Compound, Space group, System, Method, Remark, "Initial-state ΔEB(N 1s), defective minus perfect crystal, for a single atom 2.2 Å from the defect centre (lower signed value of 2 site types there) [eV]", "Initial-state chemical shift of the nitrogen 1s binding energy, referenced to the perfect lattice, for the atom with the higher value of 2 distinct kinds lying 2.2 Å from the centre of the defect [eV]", "Mean initial-state N 1s binding energy shift of 2 atoms at 2.4 Å from the defect centre, relative to the pristine crystal [eV]", N 1s binding energy shift relative to defect-free bulk in the initial-state approximation (single atom 3.3 Å from the defect centre) [eV]
wurtzite AlN, P63mc, "Pd on Al's site, charge -3", r²SCAN, such values missed their lab check, -2.38, -1.92, -2.51, -1.30